crystal	symmetry	theory	n∞	high-frequency dielectric constant	n(589 nm)	Δn(λ → ∞)	optical birefringence at 589 nm	threshold energy for direct absorption of 1 per micrometer [eV]
La2ScVS6	No. 14	r²SCAN shifted to the HSE06 gap	2.71	7.35	2.53	0.086	0.307	1.66
CeNp3O8	No. 65	r²SCAN shifted to the HSE06 gap	2.44	5.96	3.39	0.075	0.619	2.07
MnGa2S4	No. 111	r²SCAN shifted to the HSE06 gap	2.31	5.32	2.41	0.052	0.063	2.82
NiTcO5	No. 15	r²SCAN+U shifted to the HSE06 gap	2.07	4.27	2.18	0.073	0.094	2.87